We ran r2SCAN meta-GGA on Y₅Fe₂Zn in I4/mcm and found that its Fe–Fe nearest-neighbor distance is 2.28 Å, its shortest Y–Fe bond length is 3.00 Å and its shortest Y–Zn bond length is 3.15 Å. We ran r2SCAN meta-GGA on HfZrFe in C2/m and found that its shortest Hf–Fe bond length is 2.57 Å and its shortest Zr–Fe bond length is 2.62 Å. When GdPt2Si in Pnma is calculated with r2SCAN meta-GGA, the shortest Pt–Si bond length is 2.48 Å and the shortest Gd–Pt bond length is 2.98 Å. We ran r2SCAN meta-GGA on Sr2RuZn6 in P-3m1 and found that its shortest Ru–Zn bond length is 2.57 Å and its shortest Sr–Zn bond length is 3.15 Å. We ran r2SCAN meta-GGA on Zr2Nb4C3P3 in C2/c and found that its shortest Nb–C bond length is 2.24 Å, its shortest Zr–C bond length is 2.31 Å and its shortest Nb–P bond length is 2.60 Å. We ran r2SCAN meta-GGA on Hf₂AlGe₃ in Amm2 and found that its shortest Al–Ge bond length is 2.67 Å, its Ge–Ge nearest-neighbor distance is 2.68 Å and its shortest Hf–Ge bond length is 2.73 Å. When MgAl₂Te₄ in I4̄2m is calculated with r2SCAN+rVV10, the shortest Al–Te bond length is 2.64 Å and the shortest Mg–Te bond length is 2.78 Å. We ran r2SCAN meta-GGA on Zr₃Co₃Si in C2/m and found that its shortest Co–Si bond length is 2.30 Å and its shortest Zr–Co bond length is 2.63 Å. We ran r2SCAN meta-GGA on Fe₂Ir in C2/m and found that its shortest Fe–Ir bond length is 2.52 Å and its Fe–Fe nearest-neighbor distance is 2.53 Å. We ran r2SCAN meta-GGA on La2MgNi9 in R3m and found that its Ni–Ni nearest-neighbor distance is 2.42 Å, its shortest Mg–Ni bond length is 2.83 Å and its shortest La–Ni bond length is 2.87 Å. We ran r2SCAN+rVV10 on SrLa₃Se₄ in Cmmm and found that its shortest La–Se bond length is 3.05 Å and its shortest Sr–Se bond length is 3.05 Å. We ran r2SCAN meta-GGA on TiZn₂Ga in P4/mmm and found that its shortest Ti–Ga bond length is 2.71 Å and its Zn–Zn nearest-neighbor distance is 2.71 Å. When LaCu₄ in I4/mmm is calculated with r2SCAN meta-GGA, the Cu–Cu nearest-neighbor distance is 2.41 Å and the shortest La–Cu bond length is 3.18 Å. When CaMg₁₄TiO₁₆ in Pmmm is calculated with r2SCAN+U, the shortest Mg–O bond length is 2.01 Å, the shortest Ti–O bond length is 2.07 Å and the shortest Ca–O bond length is 2.14 Å. We ran r2SCAN meta-GGA on NiPd₂Zn₃ in P3̄m1 and found that its shortest Pd–Zn bond length is 2.52 Å and its shortest Ni–Zn bond length is 2.54 Å. When C₁₆H₁₄N₂O₄Zn in P1̄ is calculated with r2SCAN+rVV10, the shortest H–C bond length is 1.08 Å, the shortest C–O bond length is 1.26 Å, the C–C nearest-neighbor distance is 1.33 Å, the shortest N–C bond length is 1.34 Å and the shortest Zn–O bond length is 2.04 Å. We ran r2SCAN meta-GGA on Ba₃Au₂Ge₄ in C2/m and found that its Ge–Ge nearest-neighbor distance is 2.50 Å, its shortest Au–Ge bond length is 2.56 Å, its shortest Ba–Ge bond length is 3.51 Å and its shortest Ba–Au bond length is 3.54 Å. When Cu₂Mg₃(PO₄)₃ in C2/c is calculated with r2SCAN+U, the shortest P–O bond length is 1.53 Å, the shortest Cu–O bond length is 1.90 Å and the shortest Mg–O bond length is 2.01 Å. We ran r2SCAN+rVV10 on K₃Na₂TlCl₆ in C2/m and found that its shortest Na–Cl bond length is 2.82 Å, its shortest K–Cl bond length is 2.99 Å and its shortest Tl–Cl bond length is 3.10 Å. When AlCl₄ in P1̄ is calculated with r2SCAN+rVV10, the Cl–Cl nearest-neighbor distance is 2.02 Å and the shortest Al–Cl bond length is 2.10 Å. When RbLiCe2S4 in Cmcm is calculated with r2SCAN+rVV10, the shortest Li–S bond length is 2.39 Å, the shortest Ce–S bond length is 2.82 Å and the shortest Rb–S bond length is 3.34 Å. When SrPt₂In in R3̄m is calculated with r2SCAN meta-GGA, the shortest Pt–In bond length is 2.71 Å and the shortest Sr–Pt bond length is 3.09 Å. We ran r2SCAN+rVV10 on Ni₂P₂Se₃S₃ in P1 and found that its shortest P–S bond length is 2.04 Å, its shortest P–Se bond length is 2.19 Å and its shortest Ni–S bond length is 2.43 Å. We ran r2SCAN+U on Na3NpF7 in Cm and found that its shortest Np–F bond length is 2.18 Å and its shortest Na–F bond length is 2.26 Å.